crystal & symmetry & theory & result \\
\hline
ScBC & P6$_{3}$/mmc & phonons alone in r2SCAN, at 300 K & r2SCAN electron mean free path at room temperature 31.1 nm \\
Li$_{4}$WO$_{5}$ & Cm & r2SCAN+U & energy relative to competing phases 13 meV atom⁻¹ \\
Mg6COF6 & Fm-3m & r2SCAN & net magnetization 0.00 μB/atom \\
RbCa2Ta3O10 & P4/mmm & r2SCAN & mass density 6.27 g/cm^3; energy relative to competing phases 38 meV atom⁻¹; E$_{coh}$ 6.72 eV atom⁻¹ \\
FeRuP$_{4}$ & P2$_{1}$/c & r2SCAN & mass density 5.70 g/cm^3; energy relative to competing phases 29 meV atom⁻¹; E$_{coh}$ 4.62 eV atom⁻¹ \\
K$_{2}$CdI$_{4}$ & P2$_{1}$ & r2SCAN & mass density 3.76 g/cm^3; energy relative to competing phases -4 meV atom⁻¹; E$_{coh}$ 2.41 eV atom⁻¹ \\
SrZn$_{4}$O$_{5}$ & Amm2 & HSE06 & formation energy from the elements -1.76 eV atom⁻¹ \\
ZrBeP$_{2}$ & P3m1 & r2SCAN & formation energy from the elements -0.81 eV atom⁻¹ \\